As dopant in Al12Ga24N36 / HSE06 with charge correction, and PBE+U band edges corrected to HSE06 / energy level above the valence-band maximum (VBM) 0.7891 eV
LiMoN2 (space group R3m) / r²SCAN+rVV10 (remark: the magnetic order is undecided) / max. atomic moment 0.11 μ_B / magnetisation μ0M 0.09 T / magnitude of the spin polarisation of the Fermi-level density of states 30 % / energy of the lowest non-ferromagnetic order relative to the ferromagnetic state 1 meV per magnetic atom
BAs grown at 900 °C (anion share 0.5) with Be at a doping level of 10^18.73 cm⁻³ / HSE06 (33% exact exchange in cubic BN) defect energies in mass action / log10 of the hole concentration in cm⁻³ 18.73 / log10 of the solubility limit in cm⁻³ 19.02 / thermodynamic supersaturation -0.138 eV
AlSiS3 (space group R-3) / DFT (r2SCAN) / theoretical density 2.49 g/cc / energy above the convex hull of competing phases 49 meV per atom / cohesive energy of the solid 4.34 eV/atom
4H-C with a thickness of 10 µm and a doping concentration of 1 × 10^16 cm^-3 / VASP (mBJ) / reverse breakdown voltage VBR 2320 V / electric field F at αe = 10⁴ cm⁻¹ 6.45 MV/cm / Eth,h 7.29 eV
GaAlI4 (space group I-4) / hybrid DFT (HSE06) / calculated lowest direct bandgap 3.75 eV
Ga4CrVHf (space group P4/nmm), compare: elements / DFT (PBEsol) / V0 (PBEsol) 14.55 Å³ per atom / formation energy calculated with the PBEsol functional -0.306 eV/atom / largest magnetic moment on any atom in GGA-PBEsol 0.00 μ_B
Al3Ir2Ac (space group P6/mmm) / DFT (PBE) / theoretical density 10.03 g/cc / energy above the convex hull of competing phases 98 meV per atom / cohesive energy of the solid 5.45 eV/atom / density of states at the Fermi level 0.73 per eV per atom
Al-doped 4H-SiC (10^19.3 cm⁻³) grown at 2000 °C with an anion share of 1 / HSE06 defect energies in mass action (remark: in holes, at the solubility limit) / doping limit in cm⁻³ (log10) 19.03
LaIr2 (space group Fd-3m), (111) surface / DFT (PBE) / surface energy per unit area 1.60 J/m^2
5e15 cm⁻³ doped AlAs of thickness 1.04 µm / VASP (PBE) (remark: an upper limit) / log10 of the tunneling current density at breakdown -20 A/cm²
Hf2Ni2Sn (space group P42/mnm) / DFT (r2SCAN) / formation energy per atom -0.58 eV/atom